PET-MAD-S 1.6 (machine-learned potential) predicts that InTiZnGa in Pmmm has an E_f of -0.26 eV/atom.
PET-OMat-S (machine-learned potential) predicts that AgCaGaLa in F4̄3m, No. 216 has an E_f of -0.44 eV/atom.
hybrid DFT (HSE06) gives AgPt₅ in P4/mmm, No. 123 an E_f of 0.00 eV/atom.
MS-PBEl predicts that Zr3NbN2 in Amm2 (remark: doubtful: it includes the strain energy of another functional's geometry) has an E_f of -1.12 eV/atom.
DFT (r2SCAN) gives AlSnZr₂ in I4/mmm, No. 139 an E_f of -0.49 eV/atom.
DFT (r2SCAN) predicts that Al₄CuIrTa₄ in Amm2, No. 38 has an E_f of -0.36 eV/atom.
DFT (PBEsol) predicts that Br₃CsK₂ in Immm, No. 71 has an E_f of -1.85 eV/atom.
RPA@r²SCAN predicts that IrLiSbSc in F4̄3m, No. 216 has an E_f of -0.84 eV/atom.
DFT (PBEsol) gives Ba₃F₃N in Pm3̄m, No. 221 an E_f of -2.61 eV/atom.
DFT-LDA predicts that HfN₂Ti in Pmma, No. 51 (remark: doubtful: it includes the strain energy of another functional's geometry) has an E_f of -2.07 eV/atom.
SevenNet-0 (machine-learned potential) gives Li₂NbO₆P in R3̄, No. 148 an E_f of -2.21 eV/atom.
DFT (PBEsol) predicts that CoCuRu₂ in R3̄m, No. 166 has an E_f of 0.22 eV/atom.
BEEF-vdW gives Bi₂O₈SSb₄ in P1̄, No. 2 an E_f of -1.21 eV/atom.
LAK predicts that AsGa₂In₂P₃ in R3m, No. 160 (remark: doubtful: it includes the strain energy of another functional's geometry) has an E_f of -0.45 eV/atom.
DFT (PBEsol) gives H₂NaRb in Amm2, No. 38 an E_f of -0.12 eV/atom.
HSE06+D3(BJ) gives BeBrI₃Zn in P1, No. 1 an E_f of -1.00 eV/atom.